When Fe2Ni (space group Immm) (+1% isotropic strain within the (010) plane) is calculated with DFT (r2SCAN) (remark: doubtful: it relaxed to a cell whose proportions differ from the given one's by over 8%), the net magnetic moment μ is 2.16 Bohr magnetons per atom. When Mg2HgCdTe4 (space group P3m1) is calculated with SevenNet-0 (machine-learned potential), the lowest optical phonon frequency at Γ (imaginary shown as negative) is 21.60 1/cm. When As3Bi3Nb4Ta2 (space group Cm) is calculated with DFT (r2SCAN), the mean atomic volume is 20.2 Å³/atom. When Ti2NbCo4Ge4 (space group Immm) (-0.75% biaxial strain in the (010) plane) is calculated with BEEF-vdW, the electronic density of states near the Fermi level (within about 0.4 eV) is 0.744 states/eV per atom. When GaLiPtTi (space group P-43m) is calculated with PET-OMAD-S (machine-learned potential), the maximum phonon frequency at Γ (simulation cell) is 480.1 1/cm and the relative energy vs. F-43m ordering is 234.2 meV/atom. When MnNi2 (space group Immm) is calculated with AM05 (remark: not the ground state), the net magnetic moment μ is 0.54 Bohr magnetons per atom. We ran MS2 on Mo2Ti2V (space group R-3m) and found that its electronic density of states near the Fermi level (within about 0.2 eV) is 1.282 states/eV per atom. When Co4LaPb2Y2 (space group C2/m) is calculated with DFT (PBEsol), the mean atomic volume is 19.8 Å³/atom.